Simulation summary

At the HSE06 level, a germanium substitutional on lanthanum paired with a fluorine substitutional on oxygen (Ge_La–F_O) in hexagonal La2O3 (charge +1, spin 1/2, on the O site with 6 La at a mean 2.73 Å, about Cs symmetry, nucleus: La with 6 O at 2.33 to 2.69 Å and 1 F at 2.69 Å, 3.97 Å from the atom with the most spin, mean of 2 alike) (remark: this charge is never the stable one; the isotropic part lacks core polarization) shows a ¹³⁹La isotropic hyperfine coupling constant of 15.1 MHz and an anisotropic ¹³⁹La hyperfine coupling constant b (A∥ = a + 2b) of 1.70 MHz.